| Crystal | Space group | Case | Method | Remark | Result |
|---|---|---|---|---|---|
| Co4NiGe10 (cobalt nickel germanide) | I4/mmm | on the lattice of Co4NiSi10 | DFT-PBEsol | - | mean distance to the nearest neighbour 2.297 Å; mean distance from the Ge site to its 4 nearest neighbours 2.304 Å |
| vacancy-ordered double perovskite Rb2SnCl6 | Fm-3m | +3% uniaxial strain along [110], other dimensions held | DFT-PBEsol | - | mean distance to the nearest neighbour 2.698 Å; shortest distance from Cl to its first shell of neighbours 2.445 Å; longest distance from Cl to its first shell of neighbours 2.450 Å |
| HfSi2C2Sn | Imm2 | on the lattice of GeSi2C2Sn | DFT-r2SCAN | - | mean distance to the nearest neighbour 2.093 Å; mean distance from the Hf site to its 2 nearest neighbours 2.427 Å |
| HfMoZr2Te8 (hafnium molybdenum zirconium telluride) | - | nanosheet | DFT-PBE | - | mean distance to the nearest neighbour 2.844 Å; height between the outermost atoms 3.703 Å; lattice constant a 7.740 Å; lattice constant b 13.35 Å; mean distance from the Mo site to its 6 nearest neighbours 2.813 Å |
| ScY2N3 (scandium yttrium nitride) | P-3m1 | on the lattice of GdY2N3 | DFT-PBEsol | - | mean distance to the nearest neighbour 2.426 Å; mean distance from the Sc site to its 6 nearest neighbours 2.387 Å |
| 3R-NbS2 | R3m | +0.75% shear strain between [0001] and [11-20] | PBE+D3(BJ) | - | mean distance to the nearest neighbour 2.464 Å; shortest distance from Nb to its first shell of neighbours 2.462 Å; longest distance from Nb to its first shell of neighbours 2.469 Å |
| ordered Ba0.5Sr0.5NbO3 | Fm-3m | +1.5% biaxial strain in the (001) plane, other dimensions held | DFT (LDA) | - | mean distance to the nearest neighbour 2.190 Å; shortest distance from Nb to its first shell of neighbours 2.007 Å; longest distance from Nb to its first shell of neighbours 2.037 Å |
| ordered InAs0.5Sb0.5 | R3m | +2% uniaxial strain along [1-100], other dimensions held | DFT-PBEsol | - | mean distance to the nearest neighbour 2.712 Å; shortest distance from In to its first shell of neighbours 2.643 Å; longest distance from In to its first shell of neighbours 2.842 Å |
| ordered AsBrCl0.5I1.5 | - | nanosheet | DFT-PBE | - | mean distance to the nearest neighbour 2.685 Å; height between the outermost atoms 3.518 Å; lattice constant a 7.045 Å; lattice constant b 12.05 Å; mean distance from the As site to its 6 nearest neighbours 2.768 Å |
| ordered Zr0.5Ti0.5O2 | I-4m2 | +2% biaxial strain in the (001) plane, other dimensions held | DFT-PBE | - | mean distance to the nearest neighbour 2.021 Å; shortest distance from Zr to its first shell of neighbours 2.079 Å; longest distance from Zr to its first shell of neighbours 2.184 Å |
| Hf3Bi intermetallic | P6_3/mmc | on the lattice of Ti3Bi | DFT-r2SCAN | - | mean distance to the nearest neighbour 2.935 Å; mean distance from the Hf site to its 12 nearest neighbours 2.967 Å |
| NaCl-type RbH | - | +1.5% biaxial strain in the (001) plane, other dimensions held | DFT-PBEsol | - | mean distance to the nearest neighbour 2.955 Å; shortest distance from H to its first shell of neighbours 2.955 Å; longest distance from H to its first shell of neighbours 3.000 Å |
| Sn4Se5Te3 | Pm | on the lattice of W4Se5Te3 | rev-vdW-DF2 | - | mean distance to the nearest neighbour 2.708 Å; mean distance from the Sn site to its 6 nearest neighbours 2.929 Å |
| TiCuAl2 intermetallic | Imm2 | +4.5% uniaxial strain along [010], other dimensions held | DFT-PBE | - | mean distance to the nearest neighbour 2.690 Å; shortest distance from Cu to its first shell of neighbours 2.673 Å; longest distance from Cu to its first shell of neighbours 3.032 Å |
| Ga3AlN3P | P3m1 | +3% shear strain between [11-20] and [1-100] | DFT-PBEsol | - | mean distance to the nearest neighbour 1.978 Å; shortest distance from Ga to its first shell of neighbours 1.950 Å; longest distance from Ga to its first shell of neighbours 2.214 Å |
| NbWS2Se2 | - | nanosheet, +1.5% biaxial strain in its plane | DFT-PBEsol | - | mean distance to the nearest neighbour 2.471 Å; height between the outermost atoms 3.330 Å; shortest distance from Se to its first shell of neighbours 2.547 Å; longest distance from Se to its first shell of neighbours 2.574 Å |
| SrInAlO4 | R3m | on the lattice of CaInAlO4 | DFT-PBEsol | - | mean distance to the nearest neighbour 1.984 Å; mean distance from the Sr site to its 4 nearest neighbours 2.231 Å |
| Fe4Co3Ni intermetallic | P4/mmm | +1.5% uniaxial strain along [110], other dimensions held | DFT-PBE | - | mean distance to the nearest neighbour 2.473 Å; shortest distance from Ni to its first shell of neighbours 2.482 Å; longest distance from Ni to its first shell of neighbours 2.482 Å |
| In2AlAs3 (indium aluminum arsenide) | P3m1 | on the lattice of In2AlSb3 | DFT-PBEsol | - | mean distance to the nearest neighbour 2.722 Å; mean distance from the As site to its 4 nearest neighbours 2.772 Å |
| Ca2AuAgSb4 (calcium gold silver antimonide) | P-4m2 | on the lattice of La2AuAgSb4 | DFT-PBEsol | - | mean distance to the nearest neighbour 2.998 Å; mean distance from the Ca site to its 12 nearest neighbours 3.358 Å |
| ordered Hf0.5Ti0.5O2 | P-4m2 | - | DFT-PBEsol | doubtful | mean distance to the nearest neighbour 1.971 Å; mean distance from the Ti site to its 4 nearest neighbours 1.946 Å |
| GeSi2N4 | Cc | -2.25% biaxial strain in the (001) plane, other dimensions held | DFT-PBEsol | - | mean distance to the nearest neighbour 1.731 Å; shortest distance from Ge to its first shell of neighbours 1.797 Å; longest distance from Ge to its first shell of neighbours 1.818 Å |
| B1 BaS | - | +1.5% biaxial strain in the (001) plane, other dimensions held | DFT-PBEsol | - | mean distance to the nearest neighbour 3.181 Å; shortest distance from S to its first shell of neighbours 3.181 Å; longest distance from S to its first shell of neighbours 3.229 Å |
| ZrMo3N4 | P-3m1 | +2.25% shear strain between [1-100] and [0001] | DFT-r2SCAN | - | mean distance to the nearest neighbour 2.167 Å; shortest distance from Mo to its first shell of neighbours 2.151 Å; longest distance from Mo to its first shell of neighbours 2.224 Å |